Simulation summary

* Rb₂Zn₃TeS₃ (Cc): HSE06 calculated minimum direct band gap 3.48 eV
* AsTeCl (P3m1): r2SCAN+rVV10 calculated minimum direct band gap 1.31 eV
* TlLaTe2 (R3m): HSE06 calculated minimum direct band gap 2.44 eV
* Rb₂PbTa₂O₇ (Fmm2): r²SCAN calculated minimum direct band gap 3.66 eV
* SrNiTeO₆ (P6₃22): r2SCAN+U calculated minimum direct band gap 2.05 eV
* Lu₃TaO₇ (R3m): r2SCANh calculated minimum direct band gap 5.17 eV, ρ_calc 7.91 g/cm3, energy relative to competing phases 164 meV atom⁻¹
* RuInGa2 (Pmn21): HSE06 calculated minimum direct band gap 1.23 eV
* IrB₃S₃ (R3m): HSE06 calculated minimum direct band gap 3.13 eV
* Rb2CuFeCl6 (I4/mmm): r2SCANh calculated minimum direct band gap 1.41 eV, ρ_calc 3.48 g/cm3
* Sr₂ScRuO₆ (I4/m): HSE06 calculated minimum direct band gap 2.33 eV
* half-Heusler ScAuSn (F-43m): HSE06 calculated minimum direct band gap 1.68 eV
* CdSnF₆ (R-3): r2SCAN0 calculated minimum direct band gap 7.63 eV, ρ_calc 4.62 g/cm3, energy relative to competing phases -83 meV atom⁻¹